r²SCAN gives Cl trapped at a vacancy of Al in NbAl3 (space group I4/mmm) (the lowest of the inequivalent Al sites, Cl next to 4 Nb and 8 Al) a vibrational energy ħω of Cl in the fixed host (lowest of three modes) of 17 meV, a vibrational energy ħω of Cl in the fixed host (middle of three modes) of 22 meV and a vibrational energy ħω of Cl in the fixed host (highest of three modes) of 22 meV.